Formula, Space group, System, lab value, Theory, Remark, Result
Sc4Au4Sn3Ge, "P-43m, #215", -, -, PBEsol, -, volume 21.5 Å3/atom
CrC2, "P6/mmm, #191", -, -, MACE-MPA-0 (machine-learned potential), not the ground state, volume 7.3 Å3/atom
W2Mo4CoRu3, "Amm2, #38", -, -, r2SCAN, doubtful: the cell and its end members may not have kept one structure, enthalpy of mixing ΔH_mix from the I4mm end members WMo2Co2 and WMo2Ru2 -31.77 meV/atom
cubic thorium dioxide, -, under an applied pressure of 6 GPa, "ThO2 (cubic, Fm-3m) at ambient pressure: thermal conductivity 10 W/(m K) (ceramic, 293 K)", PBEsol, -, lowest ω_opt(Γ) (< 0 if imaginary) 305.9 cm⁻¹; directionally averaged lattice thermal conductivity κL at 300 K 25.97 W m⁻¹ K⁻¹; direction-averaged lattice contribution to the thermal conductivity at 300 K with every element isotopically pure 26.00 W m⁻¹ K⁻¹
LaPtTe, "P-6m2, #187", -, -, SG4, -, product of resistivity and electron mean free path in the ab plane 26.90 10⁻¹⁶ Ω m²; ρλ along the c-axis 9.320 10⁻¹⁶ Ω m²
Nb2Pt, P4/nmm, -, -, PET-OMAD-S (machine-learned potential), -, formation energy per atom -0.38 eV atom⁻¹
HfAl2Si, "I4/mmm, #139", -, -, PBEsol, without LO-TO splitting, maximum zone-center phonon frequency (no LO-TO splitting) 346 cm⁻¹
In3Al2P2Sb3, "R3m, #160", -3% (0001) biaxial strain, -, r2SCAN, -, strain energy 20.82 meV/atom; mean in-plane stress σ∥ (positive = tensile) -4.001 GPa
Sn3SeS5, "P3m1, #156", +1.5% (0001) biaxial strain, -, evGW0@r2SCAN, -, theoretical electronic band gap 1.98 eV
C15 NbCo2, Fd-3m, +1% biaxial strain in the (001) plane, -, HSE06, without LO-TO splitting, maximum zone-center phonon frequency (no LO-TO splitting) 379 cm⁻¹
YCuSnSe2S, "Cc, #9", "under biaxial strain of +2.4% in the (100) plane, other dimensions fixed", -, PBEsol, -, strain energy 7.829 meV/atom; mean in-plane stress σ∥ (positive = tensile) 2.193 GPa
YFe2GeSi, "I4mm, #107", -0.75% (001) biaxial strain, -, PBEsol, -, lowest ω_opt(Γ) (< 0 if imaginary) 148.5 cm⁻¹